compound & space group & method & bulk modulus [GPa] \\
\hline
SrBa$_{2}$O$_{3}$ & #164 & PET-OMAD-S (machine-learned potential) & 76 \\